First-principles data

We ran r2SCAN+rVV10 on the (20-1) surface of AgGeSeS2 in C2/m (ending in Se over Ag) and found that its surface energy is 0.2 J/m². We ran r2SCAN with HSE06 band edges on a substitutional Li impurity at the Ca site in Ca(SCN)$_{2}$ in C2/c, #15 (remark: further charges may be stable) and found that its zero phonon line (electron capture at charge 0) is 3.56 eV, its relaxation energy (electron capture at charge 0) is 0.91 eV, its mean phonon energy (electron capture at charge 0) is 53 meV, its lower bound on the Huang Rhys factor (electron capture at charge 0) is 17.1, its classical barrier to nonradiative capture (electron capture at charge 0) is 1.94 eV and its emission peak if radiative (electron capture at charge 0) is 2.66 eV. When a (11$\bar{2}$1)-oriented surface of Ca$_{3}$Mg$_{3}$In$_{2}$Ga in P$\bar{6}$2m, #189 (outermost layer 2 In, subsurface 2 Ca) is calculated with r²SCAN, the work function is 3.5 eV. When H on O's site in alpha-Al2O3 in R-3c is calculated with r2SCAN with HSE06 band edges (remark: further charges may be stable), the zero phonon line (hole capture at charge 0) is 7.04 eV, the relaxation energy (hole capture at charge 0) is 1.96 eV, the mean phonon energy (hole capture at charge 0) is 113 meV, the lower bound on the Huang Rhys factor (hole capture at charge 0) is 17.4, the classical barrier to nonradiative capture (hole capture at charge 0) is 3.30 eV and the emission peak if radiative (hole capture at charge 0) is 5.08 eV.